{"formula": "4H-SiC", "sg": "P63mc", "case": "C on Si's site next to a vacancy of Si, 4H polytype, charge -2, spin 1, on the hexagonal site of Si and the quasi-cubic site of Si, about C1 symmetry", "xc": "PBEsol on HSE06 geometries", "net spin on all the C atoms [electrons]": 1.87, "net spin on all the Si atoms [electrons]": 0.13}
{"formula": "single gas-phase pair of neutral Cu and I atoms", "case": "lowest-energy electronic solution found, vs. two non-interacting atoms", "xc": "scalar-relativistic r²SCAN", "remark": "not checked against measurements", "interaction energy (0.7 Å apart) [eV]": 717.5, "interaction energy (0.8 Å apart) [eV]": 435.3, "interaction energy (0.9 Å apart) [eV]": 262.5, "interaction energy (1 Å apart) [eV]": 158.7, "interaction energy (1.1 Å apart) [eV]": 97.14, "interaction energy (1.2 Å apart) [eV]": 60.15}
{"formula": "Zr_W–H_ad complex in free-standing monolayer 2H-WSe₂", "xc": "dielectric-dependent range-separated hybrid r²SCAN", "remark": "depends on the cell's size; the same atoms are lower as another defect; a charge is only barely stable; such values missed their lab check", "transition level above valence band (+1/0) [eV]": 0.07, "transition level below conduction band (+1/0) [eV]": 2.50, "transition level relative to the vacuum level (+1/0) [eV]": -5.69}
{"formula": "monoclinic HfO₂", "sg": "No. 14", "case": "Zr at the Hf position (Zr_{Hf}), charge -1, spin 1/2, about C1 symmetry, nucleus: Hf with 7 O at 2.03 to 2.24 Å, 3.34 Å from the atom with the most spin", "xc": "r²SCAN on HSE06 geometries", "net spin on the atom (in its Voronoi cell) [electrons]": 0.051}
{"formula": "one Cr adatom on freestanding monolayer h-BN with a ring vacancy of six atoms whose 6 edge atoms each bear one H", "xc": "RPBE on r²SCAN+rVV10 geometries", "remark": "not checked against measurements", "barrier to pass through the sheet from where it lands [eV]": 1.01}
{"formula": "gas-phase reaction SnH3(SiH3) → SnH2(SiH3) + H", "xc": "a collision-limit estimate on CCSD(T)//PBE0-D3(BJ)", "remark": "not checked against measurements", "log10 of an upper bound on the high-pressure rate constant in s⁻¹ (200 °C)": -17.2, "log10 of an upper bound on the high-pressure rate constant in s⁻¹ (300 °C)": -11.2, "log10 of an upper bound on the high-pressure rate constant in s⁻¹ (400 °C)": -6.9}
{"formula": "homogeneous gas reaction in which SiHCl₃ and SiH(CH₃)₃ swap ligands to yield SiH₂Cl₂ and SiCl(CH₃)₃", "xc": "PW6B95-D3(BJ)//ωB97X-D3(BJ)", "remark": "not checked against measurements", "activation enthalpy at 298 K (from separated reactants, singlet path) [kJ/mol]": 144.6}
{"formula": "gas-phase reaction InBr3 + NH3 → InBr2(NH2) + HBr", "xc": "ωB97M(2)//PBE0-D3(BJ)", "remark": "not checked against measurements", "reaction enthalpy at 298 K [kJ/mol]": 109.0}
{"formula": "C₂H₄ adsorbed on the clean Mo(110) surface", "case": "adsorbed as the whole molecule, 0.89 per square nanometre", "xc": "r²SCAN+rVV10", "remark": "this method missed its lab check; at best metastable, as a reacted form is lower in r2SCAN+rVV10", "adsorption energy (negative if bound) [eV]": -2.04}
{"formula": "bare W(110) slab", "case": "C atom (bonded to H and 2 C, and to W of the surface; one of 3 alike) of intact adsorbed aniline, θ = 0.88 nm⁻²", "xc": "r²SCAN ΔSCF on r²SCAN+rVV10 geometries", "remark": "its lab check passed, but had no case like this", "core-level C 1s binding energy (from the Fermi level, calibrated to one measured line) [eV]": 284.18}
{"formula": "orthorhombic Hf₀.₅Zr₀.₅O₂(100) film on an amorphous SiO₂ substrate", "case": "Zr atom (bonded to 7 O at 2.06 to 2.39 Å and 1 H at 2.15 Å; bonded to the added H; 6.1 Å into the orthorhombic Hf0.5Zr0.5O2 from the interface) at interstitial H (charge -1; 4.1 Å into the orthorhombic Hf0.5Zr0.5O2 from the interface) in a stack", "xc": "HSE", "remark": "one small model of the interface; the alloy is an ordered stand-in", "intrinsic-atomic-orbital (IAO) charge of Zr (ground state) [e]": 1.57}
{"formula": "clean α-Al₂O₃(0001) slab", "case": "Hf atom (in C9H24HfN3; bonded to 3 N, and to 3 O of the surface) of the adsorbed product of the step Hf(NEtMe)4 → Hf(NEtMe)3* + NEtMe*, θ = 0.73 nm⁻²", "xc": "r²SCAN on r²SCAN+rVV10 geometries", "remark": "the product may have lower forms", "Bader charge of Hf (ground state) [e]": 2.50}